Simulation summary

At the r²SCAN on r²SCAN+rVV10 geometries level, a substrate-free HfO2 film 6 cation layers thick, cut parallel to the (110) plane of the tetragonal P42/nmc crystal (indexed on a 3.6 × 3.6 × 5.2 Å cell, 2×1 cell, bare, held to its symmetry) (remark: not checked against measurements) shows an energy of the crystal that it was cut from relative to the bulk monoclinic (P21/c) phase of 147.5 meV per cation.